First-principles data

Crystal  Case  Functional  Remark  Result
clean Pt(111) surface  one impact of a neutral 4 eV Xe atom, target at 0 K, bombarded at 45° to the normal, line of incidence 1.69 and 0.41 Å from two Pt atoms in the top surface plane, when the incident particle experiences the largest force  r2SCAN molecular dynamics  one trajectory, not a mean  force on the incident particle 6.6 eV/Å; separation between the projectile and its nearest Pt neighbour 2.29 Å; depth of the incident particle beneath the highest host atom (negative when above) -2.19 Å; projectile's kinetic energy 2.35 eV
amorphous In-Ga-Zn oxide (In:Ga:Zn = 2:2:1)  Zn atom (bonded to 4 O at 1.91 to 2.02 Å), defect-free, quenched sample 3  HSE06 on r2SCAN geometries  such values missed their lab check; a learned potential made the glass  ⁶⁷Zn C_Q 22.2 MHz